Calculated properties

## thiourea (CH4N2S) phase VI, at 1.5 GPa
r²SCAN+D3(BJ) results
volume per atom: 9.5 Å³/atom

## tetragonal ordered In0.5Al0.5Te in I4/mcm, No. 140
SevenNet-l3i5 (machine-learned potential) results
remark: without LO-TO splitting
ω_max(Γ): 345 cm⁻¹

## orthorhombic Ta3Nb3W4Mo4 in Cmmm, No. 65
HSE06 results
calculated VBM–CBM gap: 0.00 eV

## cubic Ba2TiTaO6 in Fm-3m, No. 225
HSE06 results
average DOS within approximately ±0.2 eV of the Fermi level: 0.169 states/eV per atom